Within PBEsol, Al4 Ge1 O8 [C2/m] (-2% [100] uniaxial strain) (remark: without LO-TO splitting) is found to have a highest zone-center phonon frequency of 876 cm-1.

Within DD-r²SCANH, Sc2PbTiO6 [R3] (+3.6% biaxial strain in the (0001) plane) is found to have a theoretical smallest direct gap of 4.240 eV.

Within HSE06, Bi2 O2 Se1 [I4/mmm] is found to have a theoretical smallest direct gap of 2.179 eV.

Nb4SiC2Sb [P-6m2] was studied in r2SCAN, where its volume equals 14.9 Å³/atom.